ordered K$_{0.5}$Na$_{0.5}$SbO$_3$ in R3
functional: SevenNet-0 (machine-learned potential)
elastic tensor component C$_{44}$: 15.73 GPa
isotropic Poisson ratio (VRH): 0.218
longitudinal acoustic velocity (polycrystalline average): 4.125 km/s
transverse acoustic velocity v$_T$ in polycrystalline form: 2.476 km/s
Debye temperature Θ$_D$ from the average sound velocity: 327.7 K

Mo$_4$TaCN$_4$ in P$\bar{6}$m2
functional: PET-OMAD-S (machine-learned potential)
elastic tensor component C$_{44}$: 147.9 GPa